DFT results

amorphous W51Ti49 by DFT-r2SCAN (remark: a learned potential made the glass; some cells are partly ordered) -> volumetric mass density 11.7 g/cm³
a-Fe₅₆Ni₂₇B₁₇ by DFT-r2SCAN (remark: a learned potential made the glass) -> volumetric mass density 7.71 g/cm³
melt-quenched amorphous 72.1In₂O₃·19.8ZnO·8.1Al₂O₃ by r²SCAN+rVV10 (remark: a learned potential made the glass) -> mass per unit volume 6.502 g/cm³, Young's modulus (Y) 113.138 GPa, average cation coordination number 5.370, avg. bond length 2.115 Å, formation energy -1.891 eV atom⁻¹
melt-quenched amorphous Si₂₉Se₇₁ by r²SCAN+rVV10 (remark: a learned potential made the glass) -> mass per unit volume 3.391 g/cm³, Young's modulus (Y) 12.574 GPa, average coordination number 2.590, avg. bond length 2.299 Å, formation energy -0.346 eV atom⁻¹
melt-quenched amorphous 68.2SiO₂·13.6Al₂O₃·18.2ZnO by r²SCAN+rVV10 (remark: a learned potential made the glass) -> mass per unit volume 2.847 g/cm³, Young's modulus (Y) 80.758 GPa, average cation coordination number 4.100, avg. bond length 1.724 Å, formation energy -2.826 eV atom⁻¹
a-Ca₄₀Zr₄₀Cu₂₀ by DFT-r2SCAN (remark: a learned potential made the glass) -> mass per unit volume 3.881 g/cm³, average coordination number 11.933, avg. bond length 3.355 Å, formation energy 0.120 eV atom⁻¹
amorphous In41Sn23Ga19W17 oxide by r²SCAN+rVV10 (remark: a learned potential made the glass) -> volumetric mass density 6.61 g/cm³
melt-quenched amorphous As₃₄Te₆₆ by r²SCAN+rVV10 (remark: a learned potential made the glass) -> volumetric mass density 5.46 g/cm³
melt-quenched amorphous 61Ta₂O₅·39Al₂O₃ by r²SCAN+rVV10 (remark: a learned potential made the glass) -> mass per unit volume 6.267 g/cm³, Young's modulus (Y) 96.993 GPa, average cation coordination number 5.177, avg. bond length 1.907 Å, formation energy -3.081 eV atom⁻¹
melt-quenched amorphous Ag₁₃Ge₁₀Si₄₆Te₃₁ by r²SCAN+rVV10 (remark: a learned potential made the glass) -> mass per unit volume 4.870 g/cm³, Young's modulus (Y) 52.701 GPa, average coordination number 3.930, avg. bond length 2.578 Å, formation energy 0.148 eV atom⁻¹
melt-quenched amorphous 40ZnO·39SnO₂·21MgO by r²SCAN+rVV10 (remark: a learned potential made the glass) -> volumetric mass density 5.73 g/cm³
amorphous Zr51Cu49 by DFT-r2SCAN (remark: a learned potential made the glass) -> mass per unit volume 7.359 g/cm³, average coordination number 12.09, avg. bond length 2.912 Å, formation energy -0.045 eV atom⁻¹
a-W₇₂Ti₂₈ by DFT-r2SCAN (remark: a learned potential made the glass) -> mass per unit volume 14.650 g/cm³, average coordination number 12.832, avg. bond length 2.894 Å, formation energy 0.281 eV atom⁻¹
melt-quenched amorphous 32.4Al₂O₃·56.1GeO₂·11.5B₂O₃ by r²SCAN+rVV10 (remark: a learned potential made the glass) -> mass per unit volume 3.544 g/cm³, Young's modulus (Y) 89.545 GPa, average cation coordination number 4.221, avg. bond length 1.743 Å, formation energy -2.438 eV atom⁻¹
a-Fe₆₀Mo₁₁B₂₉ by DFT-r2SCAN (remark: a learned potential made the glass) -> mass per unit volume 7.549 g/cm³, average coordination number 11.895, avg. bond length 2.451 Å, formation energy 0.017 eV atom⁻¹
melt-quenched amorphous P₁₁Se₆₂S₂₇ by r²SCAN+rVV10 (remark: a learned potential made the glass) -> volumetric mass density 3.41 g/cm³